At the HSE level, the (001) facet of orthorhombic InNiO3 (Pnma) (10.2 Å thick film) (remark: doubtful) shows a calculated band gap of 0.33 eV.

According to TM, an isolated sheet of monoclinic TiSn4S8Se2 (C2/m) (1-layer) has a calculated band gap of 0.47 eV.

At the WC level, the (110) facet of tetragonal MgY2 (P4/mmm) (5.2 Å thick film) shows a calculated band gap of 0.00 eV.

According to vdW-DF-C09, the (110) surface of La4Ag3Cu (P4/mmm) (13.1 Å film) has a calculated band gap of 0.00 eV.

At the HSE level, monoclinic PtAg2Cu5 (Cm) shows a calculated band gap of 0.00 eV.

According to r2SCAN+SOC, the (10-10) facet of hexagonal Hf6VAs2 (P-62m) (19.1 Å thick film) has a calculated band gap of 0.00 eV.

At the OFR2 level, Cu3Si (Pm-3m) shows a calculated band gap of 0.00 eV.

According to HSE12, the (110) surface of OsAl2 (I4/mmm) (8.9 Å film) has a calculated band gap of 0.00 eV.

According to rVV10, monoclinic NbW2Mo2S10 (Cm) has a calculated band gap of 0.00 eV.

According to HSE, the (11-20) facet of hexagonal Hf4AlC2Se (P-6m2) (5.0 Å thick film) has a calculated band gap of 0.00 eV.

At the HSE level, the (311) surface of Po (Pm-3m) (7.0 Å film) shows a calculated band gap of 0.00 eV. Measurements on bulk Po (Pm-3m) find a band gap of 0 eV (metallic, no gap).

At the HSE level, the (311) facet of body-centered cubic tantalum metal (5.4 Å thick film) shows a calculated band gap of 0.00 eV. Measurements on bulk Ta (Im-3m) find a band gap of 0 eV (a metal, no gap).

According to HSE, the (010) facet of monoclinic V9W (P21/m) (8.4 Å thick film) has a calculated band gap of 0.00 eV.

According to r²SCAN, the (100) facet of tetragonal Ti6CoCu (I4/mmm) (6.3 Å thick film) has a calculated band gap of 0.00 eV.

At the r2SCAN+rVV10 level, the (110) facet of cubic KBaHgSb (F-43m) (11.6 Å thick film) shows a calculated band gap of 0.98 eV.

According to optB88-vdW, orthorhombic Ti2TaRu3 (Cmmm) has a calculated band gap of 0.00 eV.